First-principles data

With r²SCAN, we obtain for LaCe$_2$Sn$_3$Bi$_6$ (space group C2/m) a formation enthalpy of -0.50 eV atom⁻¹.
With r2SCAN+D3(BJ), we obtain for GaSF (space group P3m1) a formation enthalpy of -1.66 eV atom⁻¹.
With LDA, we obtain for CsO3Cl (space group R3m) (remark: doubtful: it includes the strain energy of another functional's geometry) a formation enthalpy of -1.10 eV atom⁻¹. In experiments on it, the formation enthalpy is -395.8 kJ/mol, or -0.8204 eV/atom (single crystal, 298 K).
With OFR2, we obtain for TiTaW (space group P3m1) (remark: doubtful: it includes the strain energy of another functional's geometry) a formation enthalpy of -0.04 eV atom⁻¹.